We ran r2SCAN+rVV10 on monoclinic BaS2 (barium disulfide) (C2/c) (300 K) and found that its lattice thermal conductivity is 3.3 W/(m K), its isotopically pure lattice thermal conductivity is 3.3 W/(m K), its lattice thermal conductivity in 100 nm grains is 2.3 W/(m K), its lattice thermal diffusivity is 2.5 mm²/s, its isochoric heat capacity is 1.32 MJ/(m³ K) and its heat capacity weighted anharmonic linewidth percent of frequency is 2.1.
When BaMg2Sb2 (I4/mmm) (at 300 K) is calculated with r2SCAN+rVV10, the lattice thermal conductivity is 2.3 W/(m K), the isotopically pure lattice thermal conductivity is 2.4 W/(m K), the lattice thermal conductivity in 100 nm grains is 1.8 W/(m K), the lattice thermal diffusivity is 1.8 mm²/s, the isochoric heat capacity is 1.29 MJ/(m³ K) and the heat capacity weighted anharmonic linewidth percent of frequency is 2.1.
We ran r²SCAN on trigonal AsMgO6Sb (P-31c) (300 K) and found that its lattice thermal conductivity is 12 W/(m K), its isotopically pure lattice thermal conductivity is 12 W/(m K), its lattice thermal conductivity in 100 nm grains is 7.5 W/(m K), its lattice thermal diffusivity is 4.4 mm²/s, its isochoric heat capacity is 2.68 MJ/(m³ K) and its heat capacity weighted anharmonic linewidth percent of frequency is 1.1.
When monoclinic BiS2 (bismuth disulfide) (C2/m) (300 K) is calculated with r2SCAN+rVV10, the lattice thermal conductivity is 2.3 W/(m K), the isotopically pure lattice thermal conductivity is 2.3 W/(m K), the lattice thermal conductivity in 100 nm grains is 1.8 W/(m K), the lattice thermal diffusivity is 1.6 mm²/s, the isochoric heat capacity is 1.45 MJ/(m³ K) and the heat capacity weighted anharmonic linewidth percent of frequency is 4.2.
When orthorhombic InSe (indium monoselenide) (Pnnm) (300 K) is calculated with r2SCAN+rVV10, the lattice thermal conductivity (a) is 2.5 W/(m K), the lattice thermal conductivity (b) is 4.3 W/(m K) and the lattice thermal conductivity (c) is 5.0 W/(m K). Experiment gives InSe (γ, R3m) a thermal conductivity of 8.5 W/(m K) (in the basal plane) and a thermal conductivity of 1.74 W/(m K) (along c).
When orthorhombic Ca5In2P6 (Pbam) (300 K) is calculated with r²SCAN, the lattice thermal conductivity (a) is 2.3 W/(m K), the lattice thermal conductivity (b) is 2.1 W/(m K) and the lattice thermal conductivity (c) is 4.2 W/(m K).
We ran r2SCAN+rVV10 on triclinic AlGaMgSe2Te2 (P1) (600 K) and found that its lattice thermal conductivity is 2.8 W/(m K), its isotopically pure lattice thermal conductivity is 2.8 W/(m K), its lattice thermal conductivity in 100 nm grains is 1.9 W/(m K), its lattice thermal diffusivity is 2.0 mm²/s, its isochoric heat capacity is 1.42 MJ/(m³ K) and its heat capacity weighted anharmonic linewidth percent of frequency is 2.2.
When β-Mg3As2 (P-3m1) (at 300 K) is calculated with r²SCAN, the lattice thermal conductivity (a) is 1.9 W/(m K), the lattice thermal conductivity (b) is 1.9 W/(m K) and the lattice thermal conductivity (c) is 2.1 W/(m K).
We ran r2SCAN+U on Mg2VO3 (P-3m1) (at 600 K) and found that its lattice thermal conductivity (a) is 15 W/(m K), its lattice thermal conductivity (b) is 15 W/(m K) and its lattice thermal conductivity (c) is 11 W/(m K).
When tetragonal Al2BaTe4 (P4/nbm) (600 K) is calculated with r2SCAN+rVV10, the lattice thermal conductivity (a) is 0.77 W/(m K), the lattice thermal conductivity (b) is 0.77 W/(m K) and the lattice thermal conductivity (c) is 1.5 W/(m K).
We ran r²SCAN on rhombohedral CaIn4O8Sr (R3m) (300 K) and found that its lattice thermal conductivity is 5.7 W/(m K), its isotopically pure lattice thermal conductivity is 5.8 W/(m K), its lattice thermal conductivity in 100 nm grains is 3.3 W/(m K), its lattice thermal diffusivity is 2.5 mm²/s, its isochoric heat capacity is 2.31 MJ/(m³ K) and its heat capacity weighted anharmonic linewidth percent of frequency is 2.0.
When monoclinic AuCrS4 (P2/m) (600 K) is calculated with r²SCAN, the lattice thermal conductivity (a) is 4.8 W/(m K), the lattice thermal conductivity (b) is 21 W/(m K) and the lattice thermal conductivity (c) is 5.9 W/(m K).
We ran r²SCAN on orthorhombic La4O4S3 (Amm2) (300 K) and found that its lattice thermal conductivity (a) is 6.2 W/(m K), its lattice thermal conductivity (b) is 7.7 W/(m K) and its lattice thermal conductivity (c) is 3.6 W/(m K).
We ran r2SCAN+U on monoclinic MnF3 (manganese trifluoride) (C2/c) (600 K) and found that its lattice thermal conductivity (a) is 2.4 W/(m K), its lattice thermal conductivity (b) is 1.9 W/(m K) and its lattice thermal conductivity (c) is 2.6 W/(m K).
When monoclinic Ho3PrS6 (P21/m) (600 K) is calculated with r²SCAN, the lattice thermal conductivity (a) is 1.4 W/(m K), the lattice thermal conductivity (b) is 2.2 W/(m K) and the lattice thermal conductivity (c) is 1.8 W/(m K).
When monoclinic Ga2Mg2N4Sr (Cm) (300 K) is calculated with r²SCAN, the lattice thermal conductivity is 8.9 W/(m K), the isotopically pure lattice thermal conductivity is 9.0 W/(m K), the lattice thermal conductivity in 100 nm grains is 5.6 W/(m K), the lattice thermal diffusivity is 3.6 mm²/s, the isochoric heat capacity is 2.46 MJ/(m³ K) and the heat capacity weighted anharmonic linewidth percent of frequency is 1.2.
When CaMgSn (P4/nmm) (at 300 K) is calculated with r²SCAN, the lattice thermal conductivity (a) is 4.8 W/(m K), the lattice thermal conductivity (b) is 4.8 W/(m K) and the lattice thermal conductivity (c) is 3.6 W/(m K).
When orthorhombic Al4InS7 (Pmn21) (600 K) is calculated with r²SCAN, the lattice thermal conductivity is 1.6 W/(m K), the isotopically pure lattice thermal conductivity is 1.6 W/(m K), the lattice thermal conductivity in 100 nm grains is 1.2 W/(m K), the lattice thermal diffusivity is 1.0 mm²/s, the isochoric heat capacity is 1.63 MJ/(m³ K) and the heat capacity weighted anharmonic linewidth percent of frequency is 3.1.
When cubic Cd3MgSe4 (P-43m) (300 K) is calculated with r2SCAN+rVV10, the lattice thermal conductivity is 4.7 W/(m K), the isotopically pure lattice thermal conductivity is 4.8 W/(m K), the lattice thermal conductivity in 100 nm grains is 2.4 W/(m K), the lattice thermal diffusivity is 3.3 mm²/s, the isochoric heat capacity is 1.42 MJ/(m³ K) and the heat capacity weighted anharmonic linewidth percent of frequency is 1.9.
We ran r2SCAN+U on monoclinic CuF4Ni (P21/c) (600 K) and found that its lattice thermal conductivity (a) is 3.8 W/(m K), its lattice thermal conductivity (b) is 2.9 W/(m K) and its lattice thermal conductivity (c) is 2.7 W/(m K).
We ran r2SCAN+rVV10 on trigonal Ga2Mg2S4Se (P-3m1) (300 K) and found that its lattice thermal conductivity (a) is 13 W/(m K), its lattice thermal conductivity (b) is 13 W/(m K) and its lattice thermal conductivity (c) is 1.4 W/(m K).
We ran r2SCAN+rVV10 on ZnPSeS2 (C2/m) (at 300 K) and found that its lattice thermal conductivity is 1.2 W/(m K), its isotopically pure lattice thermal conductivity is 1.2 W/(m K), its lattice thermal conductivity in 100 nm grains is 0.91 W/(m K), its lattice thermal diffusivity is 0.70 mm²/s, its isochoric heat capacity is 1.73 MJ/(m³ K) and its heat capacity weighted anharmonic linewidth percent of frequency is 6.6.
When 10H-zinc sulphide (600 K) is calculated with r²SCAN, the lattice thermal conductivity (a) is 12 W/(m K), the lattice thermal conductivity (b) is 12 W/(m K) and the lattice thermal conductivity (c) is 10 W/(m K).
We ran r2SCAN+U on rhombohedral MoO6Sc2V (R3) (600 K) and found that its lattice thermal conductivity (a) is 6.3 W/(m K), its lattice thermal conductivity (b) is 6.3 W/(m K) and its lattice thermal conductivity (c) is 6.4 W/(m K).